{"compound": "palladium copper germanide (Pd14CuGe)", "space_group": "Amm2", "method": "r2SCAN", "heat of formation [eV/atom]": -0.09}